DFT results

Q: What does r2SCAN, from the optical spectrum give for MgPtSi (Pnma)?
A: The intraband plasma energy ħω_p is 5.15 eV.

Q: What does r2SCANh give for YAu8Sc7S16 (R-3m)?
A: The static dielectric constant ε_0 is 11.0.

Q: What does DFT-HSE06 give for ZnGaAlS4 (I-4)?
A: The calculated energy gap is 4.08 eV.

Task: estimate the DFT-r2SCAN result for T2-MgAl2C2 (P-3m1).
Answer: volumetric mass density 2.98 g/cm^3, ΔE vs. competing phases -35 meV per atom and cohesive energy per atom 5.01 eV per atom

Q: What does DFT-PBEsol give for the (101) surface of MgPt2Be2 (P42/mnm)?
A: The surface energy is 1.79 J m-2.

Q: What does DFT-r2SCAN give for MnPo7O16 (C2)?
A: The volumetric mass density is 8.83 g/cm^3, the ΔE vs. competing phases is 47 meV per atom and the cohesive energy per atom is 3.82 eV per atom.

Q: What does DFT-r2SCAN give for Li2WSiN4 (I-4)?
A: The net spin moment is 0.00 Bohr magnetons per atom.

Task: estimate the DFT-r2SCAN result for Ag2PdPtS4 (Pbam).
Answer: bulk modulus B_0 75 GPa

Q: What does DFT-r2SCAN give for KOsAs (P4/nmm)?
A: The net spin moment is 0.00 Bohr magnetons per atom.

Task: estimate the DFT-HSE06 result for Cs3CuSi4 (Pmmn).
Answer: E_f -0.09 eV per atom

Task: estimate the r2SCAN+rVV10 result for Ca2InSb13 (Fm-3m).
Answer: principal plasma energy ratio ħω_p,mid/ħω_p,max 1, solar absorptance of a flat surface 15 %, light transmittance τ_v of a layer of thickness 10 nm under daylight illumination 28 %, negative of the ratio of the real to the imaginary part of the permittivity at 532 nm 2.45, 532 nm reflectivity 84 % and reflectance contrast between polarisations at 532 nm 0 points

Task: estimate the a learned potential, quasi-harmonic to first order, on a structure that the potential relaxed and DFT didn't result for Sc6Fe16Ga7 (Fm-3m).
Answer: orientationally averaged coefficient of linear thermal expansion α at 300 K from a machine-learned interatomic potential 10.7 ×10⁻⁶ K⁻¹, linear thermal expansivity α averaged over 300–1000 K with a machine-learned force field 11.3 ×10⁻⁶ K⁻¹, average Grüneisen parameter at 300 K from a machine-learning potential 1.30, (∂P/∂T)_V at 300 K from a machine-learned interatomic potential 3.46 MPa/K, α_a(300 K) from a machine-learned interatomic potential 10.7 ×10⁻⁶ K⁻¹ and coefficient of thermal expansion in the b direction at 300 K calculated with a machine learning interatomic potential 10.7 ×10⁻⁶ K⁻¹

Task: estimate the DFT-PBEsol result for a (10-10)-oriented Ir2Sb3 surface (P6_3/mmc).
Answer: WF 4.43 eV

Q: What does r2SCAN with the gap of HSE06, with independent particles give for Li2AsP (P21/c) (gap: HSE06, wavelength: 1550, height: 310)?
A: The largest principal refractive index at 1550 nm is 3.28.

Task: estimate the DFT-r2SCAN result for ScHfIr2BiTe (I-4).
Answer: elastic shear modulus 60 GPa and modulus of elasticity 158 GPa

Q: What does r2SCAN+D4 give for BiOF (Pnma)?
A: The E_f is -1.98 eV per atom.